compound, symmetry, method, result
VUNaO6, "P2_1/c, no. 14", r²SCAN, E_hull 0.0 meV atom⁻¹; E_coh per atom 5.99 eV/atom; theoretical density 5.21 g cm⁻³; ΔEf with SOC -2.866 eV/atom
Co5Ga3, Cmmm, r²SCAN, hyperbolic bandwidth 0.00 eV; absorptive part ε2 of the interband dielectric function averaged from 800 to 2500 nm 31
CdTe, "Pmmn, no. 59", r²SCAN+rVV10 shifted to the HSE06 gap, "calculated absorption onset relative to the band gap 0.07 eV; lowest photon energy with direct absorption coefficient α_dir ≥ 10 μm⁻¹ 2.48 eV; direct contribution to the absorption coefficient at 589 nm 4.1 per μm; ideal solar cell efficiency η (thickness L = 0.5 μm, direct absorption) 26.4 %"
Cr2Ti5O13, P-1, r²SCAN+U, elastic constant C11 319 GPa; elastic constant C12 135 GPa; elastic constant C13 140 GPa; elastic constant C22 386 GPa; elastic constant C23 127 GPa; elastic constant C33 389 GPa
CeLaH2Se2, "P-6m2, no. 187", r²SCAN, me* 1.40 mₑ
InSnF3, Cmc21, r²SCAN+rVV10 shifted to the HSE06 gap, "lowest photon energy with direct absorption coefficient α_dir ≥ 1 μm⁻¹ 3.09 eV; calculated absorption onset relative to the band gap 0.01 eV; lowest photon energy with direct absorption coefficient α_dir ≥ 10 μm⁻¹ 3.10 eV; direct contribution to the absorption coefficient at 589 nm 0.00 per μm; ideal solar cell efficiency η (thickness L = 0.5 μm, direct absorption) 3.6 %"
Ba4Rh3O10, P21/c, HSE06, calculated band gap 1.0 eV
Rh5TiZr2, "Pbam, no. 55", r²SCAN, reflectance (λ = 450 nm) 50 %; reflectance (λ = 550 nm) 53 %; reflectance (λ = 633 nm) 53 %; reflectance (λ = 650 nm) 53 %
BiMgTiP3O12, "R3c, no. 161", r²SCAN, elastic constant C11 237 GPa; elastic constant C12 109 GPa; elastic constant C13 49.4 GPa; elastic constant C33 139 GPa; elastic constant C44 54.9 GPa; elastic constant C14 4.3 GPa
VRbS2, "C2/c, no. 15", r²SCAN+rVV10, electron effective mass along b 4.4 mₑ; electron effective mass at 9° from the a axis 5.5 mₑ; electron effective mass along a direction 9° from the reciprocal axis c* 27 mₑ
NaPuCl6, Fm-3m, r²SCAN+rVV10, net magnetic moment μ 0.0 μB per atom
Zn2IrV, "F-43m, no. 216", r²SCAN, atomisation energy per atom including spin-orbit effects 3.78 eV/atom
Ag5PtLa6, "Cmmm, no. 65", r²SCAN, reflectance dip wavelength 600 nm; reflectance at the dip 48 %
Y2TmTl3S6, "C2/m, no. 12", r²SCAN+rVV10, average Bader volume per Tl atom 29.2 Å^3; average Bader volume per Tm atom 14.4 Å^3; average Bader volume per Y atom 14.4 Å^3; average Bader volume per S atom 29.2 Å^3
Sr3TeS2, Immm, r²SCAN+rVV10, hole effective mass along [100] 0.27 mₑ; effective hole mass along the crystallographic c axis 1.1 mₑ; mh* along b 1.6 mₑ
SnPd2LaSb, "P4/nmm, no. 129", r²SCAN, E_form -0.9 eV/atom